Simulation summary

r2SCAN molecular dynamics run on Br-passivated 2×1 Si(100) surface with each dimer atom capped by a single Br, one impact of a neutral 15 eV Ar atom, incident along the normal, aimed at a point 0.1 Å from the middle of the widest gap between the top atoms, on a line that passes 1.90 Å from Si 1.2 Å below the top and 0.15 Å from Si 2.5 Å below the top, slab at 0 K, depth below the host's uppermost atom (above it counts as negative) (remark: the total energy wasn't well conserved; one trajectory, not a mean) finished: gain in potential energy (at 163.8 fs) = 12.12 eV, gain in potential energy (at 370.8 fs) = 8.86 eV, gain in potential energy (at 577.5 fs) = 5.99 eV
r2SCAN molecular dynamics run on monoclinic HfO2(-111), OH-terminated with 2.3 terminal and 2.3 bridging groups per nm², where F substitutes for OH at 3.1 per nm², recoil ejection of HfF2 from the surface, HfF2 (bridging ligands included) given a 17.37 eV kick normal to and out of the surface, 5 Hf-O and 1 F-Hf bonds to the surface, Hf lying 1.85 Å below the top atom, 1.31 nm² lateral cell, 0 K, one MD run (remark: may be off, as the trajectory didn't conserve energy well) finished: gain in potential energy (at 13.3 fs) = 1.59 eV, gain in potential energy (at 28.3 fs) = 3.68 eV, gain in potential energy (at 43.3 fs) = 5.48 eV, gain in potential energy (at 61.3 fs) = 8.11 eV, gain in potential energy (at 85.3 fs) = 9.97 eV, gain in potential energy (at 116.8 fs) = 11.22 eV